Computed values

We ran r2SCAN on the 99Ru Mössbauer spectrum of NiRu2Al3 (space group Cmmm) and found that its isomer shift against Ru metal (Ru) is -0.41 mm/s, its quadrupole coupling (Ru) is -0.13 mm/s, its field gradient Vzz (Ru) is -1.71 ×10²¹ V/m² and its field gradient's asymmetry (Ru) is 0.13.
When the 99Ru Mössbauer effect in full-Heusler Ru2TaGa is calculated with r2SCAN, the isomer shift against Ru metal (Ru) is -0.38 mm/s and the quadrupole coupling (Ru) is 0.00 mm/s.